First-principles data

paralstonite BaCa(CO₃)₂ by HSE06 -> optical dielectric constant 2.61, RI 1.62, linear birefringence 0.140, R (below Eg) 0.056, high-frequency polarizability α∞ 11.1 Å³ per formula unit [experiment: refractive index 1.672 (paralstonite, at 589 nm, in the basal plane)]
tetragonal perovskite TiSnO₃ (P4mm) by HSE06 -> optical dielectric constant 5.62, RI 2.37, linear birefringence 0.029, R (below Eg) 0.165, high-frequency polarizability α∞ 9.60 Å³ per formula unit
Ca6ZrO8 (Fm-3m) by r²SCAN -> optical dielectric constant 3.42, ionic part of the relative permittivity 9.39, RI 1.85, linear birefringence 0.000, R (below Eg) 0.089, high-frequency polarizability α∞ 23.2 Å³ per formula unit
BaCuO₂ (Cmcm) by PBEsol+U -> optical dielectric constant 7.27, ionic part of the relative permittivity 9.12, RI 2.70, linear birefringence 1.524, R (below Eg) 0.211, high-frequency polarizability α∞ 10.4 Å³ per formula unit
Mg3Nb2O8 (C2/m) by r²SCAN -> optical dielectric constant 3.46, ionic part of the relative permittivity 5.07, RI 1.86, linear birefringence 0.045, R (below Eg) 0.090, high-frequency polarizability α∞ 16.5 Å³ per formula unit
RbBiSiS₄ (P2₁/c) by r2SCAN and r2SCAN+rVV10 -> optical dielectric constant 5.55, ionic part of the relative permittivity 16.8, RI 2.36, linear birefringence 0.503, R (below Eg) 0.163, high-frequency polarizability α∞ 26.4 Å³ per formula unit
KNdW₂O₈ (C2/m) by r²SCAN -> optical dielectric constant 3.85, ionic part of the relative permittivity 8.31, RI 1.96, linear birefringence 0.071, R (below Eg) 0.106, high-frequency polarizability α∞ 19.5 Å³ per formula unit [experiment: KNdW2O8 (C2/c): refractive index 1.857 (at 589 nm)]
CdI2-type TiCl₂ by HSE06 -> optical dielectric constant 3.44, RI 1.86, linear birefringence 0.251, R (below Eg) 0.090, high-frequency polarizability α∞ 7.38 Å³ per formula unit